r²SCAN predicts that BrLu<sub>3</sub>O<sub>4</sub> (Cmcm, orthorhombic) has a mean Bader charge (Lu) of 2.17 e, a mean Bader charge (O) of -1.43 e and a mean Bader charge (Br) of -0.80 e.
r²SCAN gives MgNi<sub>2</sub>P<sub>2</sub> (I4/mmm, tetragonal) a permittivity at 633 nm (ε1) of 1.5 and a permittivity at 633 nm (ε2) of 9.4.
r2SCAN+U+rVV10 predicts that Cl<sub>6</sub>InScV (P-31c, trigonal) has a hole mass (in the ab plane) of 12 m_e and a hole mass (along c) of 40 m_e.
r²SCAN gives Ag<sub>2</sub>Ba<sub>2</sub>CoO<sub>2</sub>Se<sub>2</sub> (I4/mmm, tetragonal) an energy of formation of -1.49 eV per atom.